formula; symmetry; case; method; remark; result; experiment
Mg2Zn3O5; Imm2; -; r2SCAN+D3(BJ)-ATM; doubtful: it includes the strain energy of another functional's geometry; E_f -2.13 eV atom⁻¹; -
magnesium dititanate; Cmcm; in the unit cell of MgHf2O5; DFT-PBEsol; -; calculated band gap 2.46 eV; unstrained MgTi2O5 (pseudobrookite, Cmcm): band gap 3.4 eV
Sc3NiCu2; Cmmm; at 2 gigapascals; PBEsol+DMFT; -; "largest persistent d-electron local moment in the paramagnet 0.050 Bohr magnetons; max. d-shell μ_inst 1.016 Bohr magnetons; effective mass enhancement 1.050"; -
Sc3Ag2; P-3m1; -; DFT-PBEsol; without LO-TO splitting; highest phonon wavenumber at q = 0 (without LO–TO splitting) 211 cm-1; -
HfAg5; P4/mmm; +2% biaxial strain in the (001) plane; HSEsol; -; mean atomic volume 17.7 Å³ per atom; -
RbLaSe2; P-3m1; -; GW (G₀W₀@HSE06); -; calculated direct gap E_g,dir 4.159 eV; -
Au3Zn; I4/mmm; -; vdW-DF-C09; -; "density of states N(E) averaged over approximately E_F ± 0.2 eV 0.289 states/eV per atom; mean carrier speed at the Fermi energy 12.06 10⁵ m/s"; -
InGaAs2O8; C2; -; DFT-PBEsol; -; "mean clamped-ion dielectric constant 3.077; long-wavelength index of refraction (isotropic average) 1.754"; -
HfTi5N6; P-6m2; -; r2SCAN-L; -; E_f -1.76 eV atom⁻¹; -
YInSi2O7; C2; -; mBJ; -; CBM effective mass 0.57 m₀; -
La4SeS3F4; Fmm2; -; r2SCAN+D3(BJ); -; "mean clamped-ion dielectric constant 5.374; long-wavelength index of refraction (isotropic average) 2.318"; -
RhNiCuAl3; P4mm; -; DFT (r2SCAN); -; mean atomic volume 12.6 Å³ per atom; -
ScInAl2N4; R-3m; -1.2% biaxial strain parallel to (0001); PET-OMAD-S (machine-learned potential); -; mean atomic volume 9.9 Å³ per atom; -
GaB4As5; Cm; -; MACE-MPA-0 (machine-learned potential); -; mean atomic volume 15.3 Å³ per atom; -
Mo3AlGa2Sb3; Fmm2; -1.6% biaxial strain parallel to (100); PBEsol+DMFT; -; "largest persistent d-electron local moment in the paramagnet 0.047 Bohr magnetons; max. d-shell μ_inst 1.715 Bohr magnetons; effective mass enhancement 1.083"; -
BiSbIn2S6; Pm; -; DFT (r2SCAN); -; "mean clamped-ion dielectric constant 9.108; long-wavelength index of refraction (isotropic average) 3.018"; -